Calculated properties

- AlOs (space group #221), vacancy-mediated Sb diffusion, on Al's site, paired with a vacancy of Al: optB86b-vdW on r2SCAN geometries (remark: not checked against measurements; in the lowest pair an atom of Os has filled the Al vacancy and left its own site empty) binding energy of the solute–vacancy pair (positive values mean binding) 0.44 eV
- aqueous conversion of [Hf(C6H4O2)(H2O)6]²⁺ (dodecahedral, singlet, ligand bound by 2 phenolic O) to [Hf(C6H4O2)(H2O)5]²⁺ (capped trigonal prismatic, singlet, ligand bound by 2 phenolic O), balanced by liquid water; ligand, in any protonation state: catecholate: LC-ωPBE-D3(BJ)/SMD//B3LYP-D4 with no outer waters (remark: not checked against measurements) standard free energy change ΔG° at 25 °C -5.0 kJ/mol
- 4H-SiC (space group P63mc), interstitial O, net spin 1 μB at charge +1 and 0 μB at charge 0, in a metastable form at charge 0: r²SCAN (remark: other motions may carry the capture; from an extrapolated curve; such barriers missed their lab check, and real ones can be far lower) electron capture barrier from Marcus theory (initial charge state +1) 0.32 eV
- monoclinic hafnium(IV) oxide (space group #14), Mg(Hf)-Ta(Hf) complex, charge -1, atom: O with 1 Ta at 1.99 Å, 1 Hf at 2.03 Å and 1 Mg at 2.04 Å, 2.0 Å from the defect: HSE06 ΔSCF on r2SCAN geometries (remark: such values missed their lab check) O 1s core-level shift relative to the same site in the perfect crystal -0.30 eV, O 1s BE shift referenced to the mean over O sites in the pristine host -0.56 eV
- Mo-O bond breaking by H2O in the water-solvated MoO2(OH)-OMoO2OH cluster model of MoO3, 6 further explicit waters, in pure water, hydrolysis: ωB97M-V/C-PCM//B3LYP-D4 (remark: this method missed its lab check; the metal has fewer neighbors than in many solids, so may react far more easily than its film; the metal may hold too few waters; ωB97M-V's barriers on metals are below measured ones; forms with a further bridge, which can be much lower, were left out) Gibbs energy of activation at 25 °C taken as the largest increase from the reactants or any preceding minimum 31.7 kJ/mol, common logarithm of the transition-state theory (TST) rate per bond per second in pure water at 25 °C 7.2
- RhAl (space group Pm-3m), Ag migration by the vacancy mechanism, on Al's site, paired with a vacancy of Al: r²SCAN (remark: not checked against measurements; activation energies built on it missed their lab check) E_m (3D) 2.55 eV, highest saddle-point energy for solute jumps, relative to the most stable solute–vacancy pair 2.55 eV
- H-covered Ge(110) with one adatom bound to each topmost Ge, etch step (*Ge)(*GeH)2GeI + HI(g) → (*GeH)2GeI2 + *GeH (HI breaking the Ge-Ge back bond), 1.36 nm² cell: r2SCAN+rVV10 vibrational zero-point correction to ΔE_ads of the unreacted molecule 0.02 eV
- bare (010)-oriented β-Ga2O3 surface, surface Ga atom (bonded to 5 O; 1.8 Å below the adsorbate-free surface's top heavy atom) beside reacted SiH2Cl2 (split into SiH2 (on O) and 2 × Cl (on Ga)), coverage 0.73 per nm²: HSE06 ΔSCF on r2SCAN+rVV10 geometries (remark: its lab check passed, but had no case like this; the surface is metastable, as it has a lower form; other products may be lower) Ga 2p3/2 BE shift from the substrate signal 0.74 eV
- amorphous In-Ga-Zn-O (In:Ga:Zn = 10:1:1), In atom (bonded to 5 O; 3.65 Å from the defect) at an O vacancy holding one H (charge -1; as H on metal; the missing O was bonded to 3 In; nearest metals In at 1.8 Å, In at 2.2 Å, In at 2.2 Å, In at 2.9 Å and In at 3.6 Å): LAK on r2SCAN geometries (remark: such values missed their lab check, which had only other elements; a learned potential made the glass; it may ionize in a larger cell; metals trap two of the electrons, and in HSE06 such forms are almost never as stable as charge +1) indium-115 quadrupolar coupling C_Q -221 MHz
- amorphous InGaZnO4 with 6.9 OH per nm², band of the C-H stretch of CH bonded to two C and O (one mode per cell) at the reacting site after the step O-AlMe(OiPr)* + H2O → O-Al(OH)(OiPr)* + CH4 (earlier: AlMe2(OiPr) monomer binds at O-H and loses Me as CH4), 1.2 nm² cell: r2SCAN+rVV10 (remark: one small patch, and a learned potential made the glass; the product may have lower forms) mean length of the bonds involved in the stretch 1.096 Å, Cartesian harmonic force constant k coupling the two atoms along their bond 29.3 eV/Å²
- bare tetragonal SrTiO3(001), SrO-ended, ordered monolayer of the sulfonic acid C8H18O3S (R-SO3H → RSO3* + H*, R = octyl, H* on a surface anion), 4.95 molecules per nm², 3 per cell: rev-vdW-DF2 (remark: this kind of calculation missed its lab check; such tilts were far too large) average tail tilt angle from the surface normal 30 °
- O vacancy with added F near the interface of monoclinic HfO2(001) on amorphous SiO2, 1.5 Å into the monoclinic HfO2 from interface 1: HISS (remark: one site in one model; shallow levels aren't counted) preferred charge state with E_F at the top of the valence band of monoclinic HfO2 1 e, defect charge state favoured when the Fermi level sits at the conduction-band minimum of m-HfO2 -1 e
- elemental rhodium (Rh) (space group #225), Al-H pair (Al on Rh's site and interstitial H), 108-site supercell, 2.12 Å apart, sharing 4 host neighbours, H beside 5 Rh: r²SCAN shortest H-Rh interatomic distance 1.82 Å
- vacant O site near the boundary between HfO2/SiO2 and a Si0.75Ge0.25(001) layer constrained to the in-plane Si lattice constant, 2.6 Å into the amorphous SiO2 from interface 1, the upper (001) face of Si0.75Ge0.25 against SiO2, total charge 0, reaction: among the atoms of Si-Si + a free H atom, a step that breaks Si-H and forms Si-Si and Si-H: r²SCAN (remark: one path at one site in one model; not checked against measurements) product-state energy relative to the neutral site and a H atom in vacuum -2.79 eV
- polar orthorhombic ZrO2 (space group 29) with a cation-site Ti fraction of 12.5%, clamped to the polar phase's (111) plane at 0% biaxial strain, in its own lowest orientation, one quasi-random Zr28Ti4O64 cell: r²SCAN (remark: not checked against measurements) computed energy band gap (counting any defect levels) 3.4 eV
- O migration toward the Al/Ir-terminated (110) face of IrAl from just beneath it, the most weakly bound atom of an adsorbed layer of 5.9 O atoms/nm² (3 per cell), with the others left on the surface, from its most stable site 2.15 to 4.3 Å deep to that up to 2.15 Å deep: rev-vdW-DF2 (remark: not checked against measurements; a whole plane shifted sideways, so it may depend on the slab's size; the saddle leads to a state with another adatom moved) overall activation energy (no ZPE) 0.64 eV, zero-point vibrational energy (ZPVE) correction to the barrier height -0.01 eV